DFT results

Task: estimate the r²SCAN+rVV10 result for a surface F atom (bonded to C of the adsorbate; 1.7 Å above the adsorbate-free surface's top heavy atom) beside reacted CH2 (turned into CH2F (with F from the slab, on Al)) on (0001) face of alpha-phase Al2O3, fluorinated to 15.3 bridging F per nm² (θ = 0.73 nm⁻²) (remark: other products may be lower).
Answer: F(surface)-C(adsorbate) bond distance 1.40 Å